First-principles data

PBE predicts that Mg3STe2 [I-4m2] has a CBM effective mass of 0.21 m0.

vdW-DF-cx gives tungsten chromium oxide (WCrO6) [Amm2] a CBM effective mass of 0.50 m0.

PBE predicts that scandium tin bismuth oxide (ScSn2BiO6) [Imm2] (-3% biaxial strain in the (001) plane) has a CBM effective mass of 0.63 m0.

PBE gives AlB2N3 [Cmc21] (+0.8% biaxial strain in the (010) plane) a CBM effective mass of 0.90 m0.

LDA predicts that ZnSiN2 [P3m1] has a CBM effective mass of 0.25 m0.

r2SCAN gives a sheet of BaIn2Te4 a CBM effective mass of 0.33 m0.

r2SCAN predicts that aluminum tantalum oxide (AlTaO4) [P-4m2] (remark: doubtful) has a CBM effective mass of 0.84 m0.

r2SCAN predicts that Zn4TeSeS2 [Cm] has a CBM effective mass of 0.17 m0.